Computed values

Formula; System; Method; Remark; Vertical level above valence band of Si0.75Ge0.25 (charge +2 to +1) [eV]; Relaxation energy after the vertical transition (charge +2 to +1) [eV]; Vertical level above valence band of Si0.75Ge0.25 (charge +1 to +2) [eV]; Relaxation energy after the vertical transition (charge +1 to +2) [eV]; Mass-weighted displacement ΔQ between the charge states (+2/+1) [amu^½ Å]
a Ge vacancy near the interface of pseudomorphic Si0.75Ge0.25 on Si(001); 4.9 Å into the Si0.75Ge0.25 from interface 1, at a site bonded to 1 Ge + 3 Si; HSE06 hybrid DFT; "one site in one model; one charge is only metastable; this method missed its lab check"; -0.08; 0.13; -0.30; 0.08; 3.7